DFT results

r2SCAN+rVV10 predicts that a (001) superlattice of rock-salt MgO and BeO (2 and 1 cation planes in turn, stress-free, space group Cm) (remark: not checked against measurements; the rock-salt cell is probably only metastable; functionals give different forms of the rock-salt cell) has an average bond length dav of Mg of 2.059 angstrom, a shortest bond distance involving magnesium of 1.992 angstrom, a Mg effective coordination number of 5.4, a maximum displacement of magnesium atoms from their ideal sites of 0.33 angstrom, an average bond length dav of Be of 1.583 angstrom and a shortest bond distance involving beryllium of 1.575 angstrom.